- C in Fd-3m, Se on C's site, charge +1, 1 unpaired electron: HSE06 (remark: from a small supercell, whose images affect the defect strongly) distance from Se to C (the nearest C) 1.78 Å, stretching force constant between Se and C (the nearest C) 24.3 eV/Å², distance from Se to C (the 2nd to 3rd nearest C) 1.78 Å, stretching force constant between Se and C (the 2nd to 3rd nearest C) 15.3 eV/Å², distance from Se to C (the 4th nearest C) 1.83 Å, stretching force constant between Se and C (the 4th nearest C) 15.1 eV/Å²